r²SCAN gives MnGa2Si3 (Cm, monoclinic) (remark: the magnetic order is undecided) a largest atomic moment of 2.29 μB, a magnetisation of 0.10 T, a size of the spin polarisation at Fermi level of 14 % and a lead of parallel spins over the best other order of -2 meV per magnetic atom. r²SCAN predicts that Co4IrGa8 (P4/mmm, tetragonal) has a shear modulus of 70 GPa and a Young's modulus of 178 GPa. r²SCAN predicts that ZrCoPd2 (P42/mmc, tetragonal) has a density of 9.68 g/cm³, an energy above competing phases of 160 meV/atom, a cohesive energy of 5.13 eV/atom and a states at Fermi level of 0.43 per eV per atom. PBEsol+U+V predicts that CaMn3Tc4O12 (Im-3, cubic) (element: Tc) has a mean U by linear response of 4.89 eV, a mean V to the ligands by linear response of 1.25 eV and a d share of the valence-band top by PBEsol+U+V of 36 %.